At the DFT-PBE level, a neutral In antisite on the Ga site (In_Ga) (next to 1 As and 3 P) in In2Ga3P3As2 [Cm] (30-atom cell, from the pure elements) shows an E_f of 0.3 eV.